first transition state in the aqueous oxidation of the Ge-Ge bond of GeH(OH)2-GeH3 (a cluster model of germanium) by H2O2, 3 further explicit waters, etchant at 1 mol/L, multistep oxidation; at this point: Ge-O forms and 2 H transfers by ωB97M-V/SMD//B3LYP-D4 → Wiberg bond index of the Ge–Ge bond to the leaving group 0.94, intrinsic atomic orbital (IAO) charge on the Ge center 1.01 e, charge of the departing Ge atom in the intrinsic atomic orbital basis 0.26 e, Ge-O Wiberg bond order (forming bond) 0.33
the gas-phase dissociative electron attachment e⁻ + SiH2(NMe2)2 → SiH2(NMe2)⁻ + NMe2 by ωB97M-V//ωB97X-D3(BJ) (remark: not checked against measurements) → thermodynamic energy threshold E_thr at 0 K 2.82 eV
the fcc Cu(111) / 14.9 O atoms per nm² / hcp Ru(0001) junction, listed from the bottom up, matched at 13:12 surface cells, strained by up to 1.4%, each crystal's close-packed rows turned from the last one's by 16° by DFT (r2SCAN) (remark: an idealized interface) → mean net atomic charge of interlayer O (Bader analysis) -0.96 e, smallest distance between an oxygen atom and any copper atom 1.90 angstrom, smallest distance between an oxygen atom and any ruthenium atom 1.97 angstrom
Ru(0001) with adsorbed SF4 and no other surface species or termination layer, coverage 0.99 per nm², reacted: split into SF3 (on Ru) and F (on Ru), 1 S-F bond opened by rev-vdW-DF2 (remark: the same calculation in r2SCAN+rVV10 missed its lab check; other products may be lower) → adsorption energy with surface reaction, referenced to the gas-phase molecule (exothermic negative) -1.88 eV
gaseous [InI3]2, name: indium triiodide dimer by ωB97M-V//ωB97X-D3(BJ) → I 5p contribution to the orbital from which the electron is removed in vertical ionisation 98 %, √⟨r²⟩ of the orbital emptied upon vertical ionization 2.9 angstrom
Mo(110) (clean surface), bis(ethylbenzene)molybdenum adsorbed on a full inhibitor layer of butanal (bound by butanal → C4H7O* + ½ H2; 5.9 per nm²), slab cell with a surface area of 1.54 nm² by optB88-vdW//r2SCAN+rVV10 (remark: not checked against measurements) → molecular adsorption energy (negative if bound) -0.87 eV
gas-phase dissociative ionization e⁻ + CoCp(CO) → CoCp⁺ + CO + 2 e⁻ by B2GP-PLYP-D3(BJ)//ωB97X-D3(BJ) (remark: not checked against measurements) → thermodynamic energy threshold E_thr at 0 K 9.15 eV
La4B2CI5 [C2/m, monoclinic], r²SCAN geometry, b < c < a setting by r2SCAN + SOC (remark: without dispersion, so weakly bound layers or chains may lie too far apart) → resistivity times electron mean free path (same λ for all states, from the directional mean of the conductivity) 119 ×10⁻¹⁶ Ω m²
β-Si3N4 (0001) facet functionalized with NH2 at 6.0/nm² and NH at 6.0/nm², C atom (in C5H13O2Si; bonded to 3 H and O; 3.2 Å above the adsorbate-free surface's top heavy atom) of the adsorbed product of the step N-H* + Si(nPr)(OMe)3 → N-Si(nPr)(OMe)2* + MeOH, surface coverage 0.67 nm⁻² by r2SCAN ΔSCF on r2SCAN+rVV10 geometries (remark: its lab check passed, but had no case like this; the product may have lower forms) → E_B(C 1s) (adsorbate-free surface E_vac = 0, calibrated to one experimental line) 291.19 eV
a free-standing (100) film of 6 cation layers cut from antipolar orthorhombic (Pbca) Hf0.5Zr0.5O2, indexed on a 10.0 × 5.2 × 5.1 Å cell, Hf and Zr in alternate planes, with 1 × (O replaced by NH) on each face per 27 Å² cell by r2SCAN+rVV10 (remark: the same calculation in HSE06 missed its lab check; sensitive to the arrangement of H; the k-mesh can miss a band edge) → E_vac − E_VBM(bulk) averaged over both surfaces 7.00 eV
clean Ge(111)-2×2 with adatoms, reaction Ge2H6(g) → GeH3* + GeH3* (dissociative adsorption; GeH3 goes to the Ge adatom and GeH3 to the Ge rest atom) at an adatom and the nearest rest atom (bare Ge and bare Ge), 1.66 nm² cell by transition-state theory on rev-vdW-DF2//r2SCAN+rVV10 (remark: r2SCAN+rVV10 missed its lab check on barriers) → log10 of the reaction rate per free site in s⁻¹ from the gas at 1 Torr and 300 °C -2.9, log10 of the reaction rate per free site in s⁻¹ from the gas at 1 Torr and 400 °C -2.1, log10 of the reaction rate per free site in s⁻¹ from the gas at 1 Torr and 500 °C -1.6, log₁₀ of the first-order rate constant for reaction from the adsorbed state, in s⁻¹, at 300 °C 4.6, log₁₀ of the first-order rate constant for reaction from the adsorbed state, in s⁻¹, at 400 °C 5.7, log₁₀ of the first-order rate constant for reaction from the adsorbed state, in s⁻¹, at 500 °C 6.5
InGaZnO4 in the amorphous state, O atom (neighbours Ga at 1.85 Å (which has 4 O), Ga at 1.88 Å (5 O), In at 2.27 Å (4 O); 2.61 Å from the defect) at an O vacancy (charge +1; the missing O was bonded to 2 In, 1 Ga and 1 Zn; nearest metals In at 2.0 Å, Zn at 2.2 Å, Ga at 2.3 Å, In at 2.8 Å and Zn at 3.2 Å) by DFT (r2SCAN) (remark: not checked against measurements; a learned potential made the glass; it may ionize in a larger cell; this form is never the stable one in HSE06) → A_iso(¹⁷O) -78.8 MHz, ¹⁷O hyperfine tensor eigenvalue closest to zero -72.7 MHz, ¹⁷O hyperfine tensor eigenvalue of second-largest magnitude -73.0 MHz, ¹⁷O hyperfine principal value (largest in magnitude) -90.5 MHz
SiCl4 adsorbed on Si/Ti-terminated Ti5Si3(0001) by rev-vdW-DF2 (remark: this method missed its lab check; the program warned about an electronic state; some starts fell apart, so it may be short-lived) → adsorption energy (negative values indicate binding) -2.35 eV, reaction energy to form it from the gases HCl, SiH4 and H2 -5.50 eV
clean Si(001)-(2×1) surface, reaction Si2H6(g) → Si2H5* + H* (dissociative adsorption) at the two atoms of one dimer (bare Ge and bare Ge), lateral cell area of 2.36 nm² by r2SCAN+rVV10 → R(Si-Ge) in the transition-state geometry, new bond 2.78 angstrom, R(H-Ge) in the transition-state geometry, new bond 1.65 angstrom, transition-state interatomic distance of the Si–H bond broken in the reaction 1.79 angstrom, lower bound on the size of the imaginary frequency along the reaction coordinate at the TS 206 cm-1
Si(111), with one H on each top Si atom, etch step F2(g) → F (on a further H) + F (on a further Si), with the surface's Si-H parted, which frees HF (the first reaction of F2 near the Si-Si back bond of (*Si)SiF3; once the site has reacted with 2 HF), 1.15 nm² cell by HSE06-D3(BJ)//r2SCAN+rVV10 (remark: not checked against measurements) → ΔE_rxn (separated reactants → product) -6.88 eV
homoepitaxial Cu adatom at a close-packed step of Cu(100), W solute atoms sitting in every other site of the step edge by r2SCAN+rVV10 (remark: this method missed its lab check on barriers; the added element's arrangement is assumed) → terrace hopping barrier, upper terrace 0.653 eV, diffusion barrier for hopping along the lower step edge 0.292 eV, step-descent barrier by hopping, from the upper step edge 0.653 eV, step-edge (Ehrlich–Schwoebel) barrier for interlayer hopping, descent saddle minus terrace saddle -0.230 eV, activation energy for step descent via the exchange mechanism, starting at the upper edge 0.183 eV, Ehrlich–Schwoebel barrier for exchange (step-descent saddle energy minus terrace saddle energy) -0.700 eV
α-quartz silicon dioxide [P3221, trigonal], nitrogen in an interstitial position, spin state with total moment 0 μB for defect charge -1 and 1 μB for defect charge -2, metastable form of the defect at charge -1 by DD-r2SCAN (remark: a lower electronic state was found; one charge is never the lowest (negative U); from an extrapolated curve; such values missed their lab check) → E(q = -2, R_eq of q = -1) − E(q = -2, R_eq of q = -2) 5.97 eV
unsupported (-101) nanosheet comprising 8 cationic layers of m-ZrO2 (P21/c), H2O coverage of 1 per 35 Å² on each side by one-shot HSE06 on r2SCAN+rVV10 orbitals and geometries (remark: not checked against measurements) → E_rel w.r.t. monoclinic P21/c bulk and H2O(g) at 0 K 163.7 meV per cation
180° wall with an (110) wall plane in the polar o-phase (Pca2_1) of Hf0.5Zr0.5O2, with the tetragonal pattern reversed and the polar layers in register, cations ordered in planes that alternate along b by HSE06 on r2SCAN+rVV10 geometries (remark: not checked against measurements) → calculated E_gap (of a single domain, on the supercell's k-mesh) 5.69 eV, calculated E_gap (with the walls, on the supercell's k-mesh) 5.71 eV, ΔE_VBM relative to a single domain -0.02 eV, conduction band minimum relative to that of a single domain 0.00 eV
SiCH3 adsorbed on Si-terminated C54-TiSi2(111) by RPBE//rev-vdW-DF2 (remark: the same calculation in rev-vdW-DF2 missed its lab check) → reaction energy to form it from the gases CH4, SiH4 and H2 0.55 eV
titanium trialuminide (TiAl3) [I4/mmm, tetragonal], boron in an interstitial position, B2H6/H2 atmosphere at 1 bar per gas, in the absence of compound formation by r2SCAN+rVV10 on rescaled r2SCAN geometries (remark: not checked against measurements; beyond the dilute limit, so only a formal value) → log₁₀ solubility of B (B/host atomic ratio) at 400 °C -0.6, log₁₀ solubility of B (B/host atomic ratio) at 800 °C 1.7
the aqueous oxidation of the Si-Si bond of Si(SiH3)(NH2)(OH)-SiH3 (a cluster model of silicon with nitrogen) by peracetic acid, 3 further explicit waters, etchant at 1 mol/L, multistep oxidation by PBE0-D3(BJ)/SMD//B3LYP-D4 (remark: this method missed its lab check) → Gibbs free energy of the reactant complex relative to the separated reactants at 25 °C 12.7 kJ mol⁻¹, first transition-state free energy referenced to the reactants at infinite separation (silicon–oxygen bond formation, 25 °C) 41.7 kJ mol⁻¹, G_rel of the intermediate (adduct, 25 °C, separated reactants as reference) -6.2 kJ mol⁻¹, Gibbs energy of the second transition state relative to the separated reactants (2 Si-O bonds form, Si-Si breaks and O-O breaks, 25 °C) 17.4 kJ/mol, G(product complex) − G(separated reactants) at 25 °C -522.6 kJ mol⁻¹
clean Si(001)-2×1, neutral N atom on Si's site, 2.36 nm² cell by r2SCAN+rVV10 (remark: this method missed its lab check; includes a rearrangement of the surface) → ΔE(9→top), negative when favorable -2.42 eV, E(layer 3, between dimer rows) − E(layer 9) 0.11 eV, E(layer 3, under a dimer row) − E(layer 9) -1.41 eV, E_seg(9→4), inter-row site, negative = favourable 0.06 eV, ΔE_seg (L9 → L4, sub-dimer-row site), <0 favourable -1.66 eV, E_seg, 9th → 6th layer (negative if favorable) 0.05 eV
In2O3 in the amorphous state, In atom (bonded to 6 O at 2.07 to 2.28 Å) (the higher in coupling of 2 such), quenched, defect-free, sample ID 2 by LAK on r2SCAN geometries (remark: such values missed their lab check, which had only other elements; a learned potential made the glass) → ¹¹⁵In NQCC (C_Q) 174 MHz